## orthorhombic Ho2ScOsB8(011) surface (Pmc2_1, orthorhombic)
DFT (r2SCAN) results
surface formation energy: 2.60 J m⁻²